First-principles data

Calculations on Ba3Al5 in P63/mmc with PBEsol yield a density of electronic states g(E) within roughly 0.4 eV on either side of the Fermi level of 0.498 states/eV per atom.
With PBEsol, we obtain for a neutral missing W atom (site 1 of 2) in W2MoAl3N6 in P3m1 (48 atoms per supercell, pure elements as reference) (remark: doubtful: the cells may differ in a second way, such as a distortion that only some of them made, so their differences needn't come from the stated change) a formation energy of 2.31 eV.
With r2SCAN, we obtain for Al replacing B in a sheet of AgBSe2 (1 out of 8) (remark: doubtful) a conduction band minimum below the vacuum level of 3.91 eV.
Calculations on MnFe7 in I4/mmm with HISS yield a magnetization M of 2.91 μB/atom.
With HSE06, we obtain for a neutral Ga-on-In antisite in InGaAsSb in P-4m2 (32-atom cell) a computed energy of the lowest unoccupied state relative to the highest occupied state of 0.175 eV.
With r2SCAN, we obtain for In substituting for Cd (site 1 of 2) in MgCd2Zn3O6 in Pm (1 in 4) a substitution energy of -0.70 eV.
With LAK, we obtain for Mg4NbSbAs6 in Cm an energy at which optical absorption first reaches 10 per micrometre of 1.771 eV, a reflectivity R(λ = 589 nm) of 36.28 %, a refractive index at a wavelength of 589 nm of 3.623, a 589 nm extinction coefficient of 1.171, a refractive index at a wavelength of 193 nm of 1.695 and a 193 nm extinction coefficient of 1.957.
With HSE06, we obtain for TiMoCu in P4/nmm a density of electronic states g(E) within roughly 0.4 eV on either side of the Fermi level of 0.398 states/eV per atom.
Calculations on a Nb2Rh5Pt5(100) slab in C2/m (thickness t = 15.6 Å) with PET-MAD-S 1.6 (machine-learned potential) yield a surface energy γ of 2.34 J/m2.
With HISS, we obtain for an Y5CuGa4(101) slab in P4/mmm (thickness t = 10.2 Å) a computed E_g of 0.00 eV.
With rVV10, we obtain for S substituting for Br in ZrSe2Br2 in C2/m (1 in 12) (remark: doubtful: the moment doesn't fit the electron count, so bands are partly filled on this k-mesh) a computed largest energy gap near the Fermi level of 0.633 eV and a computed energy of the lowest unoccupied state relative to the highest occupied state of 0.000 eV.
Calculations on a (110)-cut slab of Y2RuCo (~7 Å thick, outermost Co replaced by Fe) with r2SCAN yield a density of electronic states g(E) within roughly 0.2 eV on either side of the Fermi level of 0.767 states/eV per atom, a spin polarization P close to the Fermi level of -32.44 % and a largest on-site spin moment of 2.843 μ_B.
With HISS, we obtain for a (100) film of In8Se (about 11 Å thick, with Al for the outermost In) a computed E_g of 0.00 eV.
Calculations on CaRh2GaGe in I4mm with WC yield a density of electronic states g(E) within roughly 0.2 eV on either side of the Fermi level of 0.422 states/eV per atom.
With r2SCAN, we obtain for a neutral He interstitial in Cu2HfAs2 in P-3m1 (supercell of 30 atoms) a density of electronic states g(E) within roughly 0.4 eV on either side of the Fermi level of 0.157 states/eV per atom.
Calculations on Te substituting for Sb (next to 1 Al, 2 Ga and 1 In) in InGa4AlSb6 in P2 (1 in 24) with PBEsol (remark: doubtful) yield a substitution energy of -0.07 eV.
Calculations on Bi replacing Sn (3-fold site) in Y3Co2Sn3 in P-1 (1 out of 12) with r2SCAN yield a density of electronic states g(E) within roughly 0.4 eV on either side of the Fermi level of 0.621 states/eV per atom.
Calculations on an Ag7Cu3(101) slab in P4/mmm (thickness t = 8.5 Å) with HSE06 (remark: doubtful) yield an E_vac − E_F of 4.10 eV.
Calculations on a neutral Hf vacancy (next to 2 Al and 8 Ge) in Hf4AlGe7 in C2 (48-atom cell) with vdW-DF-C09 yield a density of electronic states g(E) within roughly 0.4 eV on either side of the Fermi level of 0.277 states/eV per atom.
With r2SCAN+SOC, we obtain for Bi replacing Sn (site 2 of 2) in CuGaSn2O6 in R3 (1 out of 8) a density of electronic states g(E) within roughly 0.4 eV on either side of the Fermi level of 0.433 states/eV per atom.
Calculations on a neutral missing Si atom (next to 2 Ir and 7 Ti) in Ti3Ir2Si3 in Cmcm (48 atoms per supercell, pure elements as reference) with r2SCAN+SOC (remark: doubtful: it includes the strain energy of another functional's geometry) yield a formation energy of 3.79 eV.
Calculations on Rh replacing Nb in monoclinic AlNbO4 (1 out of 6) with EV93 yield a net spin magnetization integrated over the cell of 2.008 μ_B and a largest on-site spin moment of 0.961 μ_B.
With PBEsol, we obtain for a neutral missing Si atom (site 2 of 11) in Ge4Si11C in Cm (32 atoms per supercell, pure elements as reference) a formation energy of 2.56 eV.
With rigid-ion Morse (force field), we obtain for the (001) surface of SnO2 in Fd-3m (11.2 Å film) a surface energy γ of 1.31 J/m2.
Calculations on Ti5Zn4Al in P4/mmm with HSE06 (remark: doubtful) yield a largest on-site spin moment of 0.877 μ_B.
Calculations on Ti3VZnAlC2 in Cm with PBEsol yield a volume of 13.0 Å³ per atom.
With r2SCAN+rVV10, we obtain for a Pt4Ag(110) slab in I4/m (thickness t = 13.3 Å) an E_vac − E_F of 5.39 eV.
Calculations on Zn replacing Cd in Cd2MnSbO6 in C2/m (1 out of 8) with AM05 (remark: not the ground state) yield a computed largest energy gap near the Fermi level of 0.514 eV and a computed energy of the lowest unoccupied state relative to the highest occupied state of 0.514 eV.
Calculations on Sn substituting for Ga in GaAl5 in P-6m2 (1 in 4) with HSE06 (remark: doubtful: it includes the strain energy of another functional's geometry) yield a substitution energy of 0.67 eV.
Calculations on ZrIr in P21/m with PBEsol yield a density of electronic states g(E) within roughly 0.4 eV on either side of the Fermi level of 0.452 states/eV per atom.
Calculations on a MgYAu4Zn2(11-20) slab in R-3m (thickness t = 4.5 Å) with r2SCAN yield a surface energy γ of 1.00 J/m2.
Calculations on CsLi2YBr6 in P1 with BEEF-vdW yield a computed largest energy gap near the Fermi level of 4.313 eV and a computed energy of the lowest unoccupied state relative to the highest occupied state of 4.313 eV.